| formula | symmetry | theory | result |
|---|---|---|---|
| C14H15ClO2S | P-1 | r2SCAN+rVV10 | elastic constant (C24) -0.5 GPa; elastic constant (C25) -1.0 GPa; elastic constant (C26) -0.5 GPa; elastic constant (C34) -2.3 GPa; elastic constant (C35) 2.5 GPa; elastic constant (C36) 0.5 GPa |
| C9H3Co2FO6 | C2/c | r2SCAN+rVV10 | elastic constant (C46) 24.3 GPa |
| Ba2Cu5F14 | C2/c | r2SCAN meta-GGA | elastic constant (C11) 92.1 GPa; elastic constant (C12) 60.9 GPa; elastic constant (C13) 30.0 GPa; elastic constant (C22) 118 GPa; elastic constant (C23) 50.0 GPa; elastic constant (C33) 87.8 GPa |
| BaCaPd4Sn2 | P-6m2 | r2SCAN meta-GGA | elastic constant (C11) 134 GPa; elastic constant (C12) 61.4 GPa; elastic constant (C13) 23.0 GPa; elastic constant (C33) 59.6 GPa; elastic constant (C44) 16.4 GPa |
| Ba2(H2PO3)2(C2O4) | C2/c | r2SCAN+rVV10 | elastic constant (C44) 12.6 GPa; elastic constant (C55) 24.1 GPa; elastic constant (C66) 19.9 GPa; elastic constant (C15) -5.3 GPa; elastic constant (C25) -4.8 GPa; elastic constant (C35) -8.1 GPa |
| Na2CeSb2Se6 | C2/m | r2SCAN+rVV10 | elastic constant (C44) 17.1 GPa; elastic constant (C55) 16.2 GPa; elastic constant (C66) 23.1 GPa; elastic constant (C15) -5.2 GPa; elastic constant (C25) 7.4 GPa; elastic constant (C35) 1.6 GPa |
| Zn2MgTeO6 | C2/c | r2SCAN meta-GGA | elastic constant (C11) 222 GPa; elastic constant (C12) 101 GPa; elastic constant (C13) 99.4 GPa; elastic constant (C22) 256 GPa; elastic constant (C23) 94.9 GPa; elastic constant (C33) 255 GPa |
| CrCaSiO5 | C2/c | r2SCAN+U | elastic constant (C44) 48.3 GPa; elastic constant (C55) 112 GPa; elastic constant (C66) 67.8 GPa; elastic constant (C15) 49.0 GPa; elastic constant (C25) 10.0 GPa; elastic constant (C35) -25.5 GPa |